## BaRh2Zn2 [I4/mmm], Cs substituting for Ba, 1 in 5
HSE06 results
substitutional energy: 2.83 eV

## HfPd3Te7Se [P3m1], P substituting for Te (site 2 of 7), 1 in 21
optB88-vdW results
remark: doubtful: it includes the strain energy of another functional's geometry
substitutional energy: 0.69 eV

## Ca2Al2O5 [Ima2], Ga substituting for Al (6-fold site), 1 in 8
HSE06 results
remark: doubtful: it includes the strain energy of another functional's geometry
substitutional energy: 3.08 eV

## MnCo₂Al [Fm3̄m], iron dopant on a cobalt site, substitution level 1/16
BEEF-vdW results
remark: doubtful
substitutional energy: 0.44 eV

## BaMg₂SbBi [P3m1], tellurium dopant on an antimony site, substitution level 1/9
PBEsol results
substitutional energy: -0.28 eV

## WZnAl₂ [I4̄m2], tantalum dopant on a tungsten site, substitution level 1/9
r²SCAN+D3(BJ)-ATM results
substitutional energy: -0.24 eV

## TaCr2 [Fd-3m], Cd substituting for Cr, 1 in 16
MS-PBEl results
substitutional energy: 2.01 eV

## 3R graphite (carbon), substitutional germanium dopant, substitution level 1/50
r²SCAN+rVV10 results
substitutional energy: 5.56 eV

## Nb₆RuAu [Pm3̄], cobalt dopant on a ruthenium site, substitution level 1/4
MACE-MPA-0 (machine-learned potential) results
substitutional energy: 0.90 eV

## CaAg₂Sn [Pmmn], strontium dopant on a calcium site, substitution level 1/8
PBEsol results
substitutional energy: 0.19 eV

## BaCaRh₂Ge₂ [P4mm], silicon dopant on a germanium site (site 2 of 2), substitution level 1/8
HSE06 results
substitutional energy: -0.29 eV

## Ca₂Mg₃Ag [P6₃/mmc], lead dopant on a silver site, substitution level 1/6
HSE06 results
substitutional energy: -0.63 eV

## Mg₃Sc₂Au₂Zn [P4̄m2], nickel dopant on a zinc site, substitution level 1/4
HSE06 results
substitutional energy: 0.17 eV

## Ba2SrCl6 [P-62m], S substituting for Cl (12-fold site), 1 in 36
r²SCAN results
substitutional energy: 3.34 eV

## Hf₂Zr₂VN₅ [R3̄m], oxygen dopant on a nitrogen site (next to 3 Hf and 3 Zr), substitution level 1/20
r²SCAN results
remark: doubtful
substitutional energy: -2.73 eV

## AlB2-type scandium diboride, oxygen dopant on a boron site, substitution level 1/16
PBEsol results
substitutional energy: -0.61 eV

## CaAuGa₆ [P4/mmm], lithium dopant on a gold site, substitution level 1/4
HSE06 results
substitutional energy: 0.66 eV

## MgZnGaAl₂ [I4mm], indium dopant on an aluminum site, substitution level 1/10
PBEsol results
substitutional energy: 0.39 eV

## SrCuAs [I4₁md], lanthanum dopant on a strontium site, substitution level 1/10
PBEsol results
substitutional energy: -0.53 eV

## Sn3Si5 [I-42m], In substituting for Sn (site 2 of 2), 1 in 15
optB88-vdW results
remark: doubtful: it includes the strain energy of another functional's geometry
substitutional energy: 0.35 eV

## Ag5Cu3 [Pmm2], Au substituting for Ag (next to 7 Ag and 6 Cu), 1 in 20
PET-OMat-S (machine-learned potential) results
substitutional energy: -0.35 eV

## Y₂Sc₃AlN₆ [C2], zirconium dopant on a scandium site (site 2 of 3), substitution level 1/12
LDA results
remark: doubtful: it includes the strain energy of another functional's geometry
substitutional energy: -0.33 eV

## Pb₂O₃ (lead sesquioxide) [R3̄], antimony dopant on a lead site (6-fold site), substitution level 1/16
PET-OMat-S (machine-learned potential) results
remark: doubtful: it relaxed to a cell whose proportions differ from the given one's by over 8%
substitutional energy: -2.26 eV

## Mg₂Pt [I4/mcm], aluminum dopant on a magnesium site, substitution level 1/16
r²SCAN results
substitutional energy: -0.12 eV

## TiV₃O₈ [P1], iron dopant on a vanadium site (site 1 of 3), substitution level 1/9
r²SCAN results
substitutional energy: 3.00 eV

## CuAlS₂ (copper aluminum disulfide) [P4̄m2], oxygen dopant on a sulfur site, substitution level 1/32
HSE06 results
substitutional energy: -1.65 eV

## LaNi2Al5 [Immm], Zn substituting for Ni, 1 in 8
r²SCAN+rVV10 results
remark: doubtful: it includes the strain energy of another functional's geometry
substitutional energy: 1.30 eV

## Sr₂Zn₂As₃ [C2/m], mercury dopant on a zinc site (site 1 of 2), substitution level 1/12
PBEsol results
substitutional energy: 0.54 eV

## AgCoF₄ [P2/m], rhodium dopant on a cobalt site, substitution level 1/4
vdW-DF-cx results
remark: doubtful: it includes the strain energy of another functional's geometry
substitutional energy: 0.72 eV

## ZrCu4Al [F-43m], Sn substituting for Al, 1 in 4
HSE06 results
substitutional energy: 0.60 eV

## Y₂PtNiC [P4/mmm], gold dopant on a nickel site, substitution level 1/6
MACE-MPA-0 (machine-learned potential) results
substitutional energy: 1.32 eV

## CuAl2-type dichromium boride, carbon dopant on a boron site, substitution level 1/8
r²SCAN-L results
remark: doubtful: it includes the strain energy of another functional's geometry
substitutional energy: 1.02 eV